formula  symmetry  system  theory  remark  result
Pt3Si  Pm-3m  -  DFT (r2SCAN)  -  volume 14.6 Å³/atom
Li5ZrSc4  P4/mmm  -  DFT (r2SCAN)  -  elastic constant C33 53.55 GPa; elastic constant C44 29.87 GPa; Poisson's ratio (Hill average) 0.281; longitudinal speed of sound in a polycrystal 5.274 km/s; transverse speed of sound in a polycrystal 2.909 km/s; elastic Debye temperature 351.0 K
CuSrTeO6  P-31m  -  PBEsol+D3(BJ)  -  density of states within about 0.4 eV of the Fermi level 0.385 states/eV per atom; spin polarisation near the Fermi level 21.08 %; largest spin moment on one atom 0.157 μB
Al3Au2IrHf3  P-62m  at 12 GPa  SCAN  -  density of states within about 0.2 eV of the Fermi level 0.414 states/eV per atom
ordered Ta0.5Nb0.5S2  P2/m  -  r2SCAN+D3(BJ)  doubtful: the result may have an error that comes from the set-up or the analysis  reflectance at 589 nm 32.12 %; refractive index at 589 nm 1.579; extinction coefficient at 589 nm 1.629
Sn4CdPbS6  P2/m  at 2 GPa  DFT (r2SCAN)  -  volume 23.5 Å³/atom
Cu7Pt3  Amm2  -  EAM (force field)  -  volume 12.2 Å³/atom
CdZnGe2P2As2  C2  +1.5% shear strain between [010] and [100]  hybrid DFT (HSE06)  -  mean electron mass 0.08 m_e
InAgCdMgS4  Cm  +3.6% shear strain between [001] and [010]  MS0  -  calculated band gap 0.85 eV
AsS2  C2/m  -  r2SCAN+D3(BJ)  -  calculated band gap 1.02 eV
In3Ga3NSb5  Pmm2  -  BEEF-vdW  doubtful  refractive index at 193 nm 0.704
PdS  P6_3/mmc  -  DFT (r2SCAN)  doubtful  mean Fermi velocity 3.662 10⁵ m/s
AlScCdS2Te2  C2  -  AM05  -  mean electron mass 0.86 m_e
Pt8Nb3Hf  Immm  -  LAK  doubtful: it includes the strain energy of another functional's geometry  energy of formation -0.86 eV/atom
C15H30InN3O3S3  P-1  -  r2SCAN+D3(BJ)  -  volume 9.8 Å³/atom
ordered MgSe0.5Te0.5  Pmc2_1  Pm order with 67% unlike pairs  hybrid DFT (HSE06)  doubtful: a label or description may not fit the structure that was computed  calculated band gap 3.10 eV